First-principles data

* α-quartz SiO<sub>2</sub>(0001) with 9.7 geminal silanols per nm², reaction O-H* + Si2Cl6 → O-Si(SiCl3)Cl2* + HCl (first ligand exchange; SiCl3 = trichlorosilyl), 1.44 nm² surface cell: ωB97M-V//r²SCAN+rVV10 with a CCSD(T) cluster correction (remark: r2SCAN+rVV10 missed its lab check on barriers; a higher saddle may lie on the way; the saddle covers only part of the step) forward reaction barrier from the adsorbed state 1.10 eV, E<sub>TS</sub> − E(separated reactants) 0.51 eV, reverse activation energy from the adsorbed products 1.13 eV, overall energy barrier including desorption (largest rise from any state to a later one) 1.10 eV